When the (100) surface of ε-Cu3Sn (space group Pmmn) (4.3 Å film) is calculated with PBEsol, the electronic density of states near the Fermi level (within about 0.2 eV) is 0.514 states/eV per atom.
We ran BLYP on the (010) surface of Ta3Mo2 (space group Fmmm) (6.9 Å film) and found that its work function is 3.98 eV.
When a sheet of In2SeS (space group P-3m1) (4 layers) is calculated with HSE06@PBE, the E_vac − E_VBM is 5.97 eV.
We ran r2SCAN+D3(BJ) on As substituting for S in Zr2N2S (space group P63/mmc) (12.5% As) (remark: doubtful) and found that its net magnetic moment of the simulation cell (spin only) is 0.353 Bohr magnetons and its maximum atom-resolved spin moment is 0.118 Bohr magnetons.